polar o-HfO2 co-doped on the cation sublattice with Sr (3.12%) and Nb (6.25%), cell and ions relaxed to zero stress, single Hf29Nb2SrO64 SQS cell by r²SCAN+rVV10 → effective CN of Nb 6.6, mean bond length around Nb 2.049 angstrom, effective CN of Hf 6.7, mean bond length around Hf 2.131 angstrom, effective CN of Sr 6.9, mean bond length around Sr 2.376 angstrom
HfO2 with the monoclinic P21/c structure and dual cation substitution by Mg (3.12%) and Nb (6.25%), cell and ions relaxed to zero stress, single Hf29Nb2MgO64 SQS cell by r²SCAN+rVV10 → effective CN of Nb 6.6, mean bond length around Nb 2.045 angstrom, effective CN of Hf 6.7, mean bond length around Hf 2.123 angstrom, effective CN of Mg 6.3, mean bond length around Mg 2.152 angstrom